| crystal | space group | theory | remark | E_f [eV per atom] |
|---|---|---|---|---|
| anti-Ruddlesden-Popper Sr4Sb2O | I4/mmm | r2SCAN+rVV10 | doubtful: it includes the strain energy of another functional's geometry | -1.85 |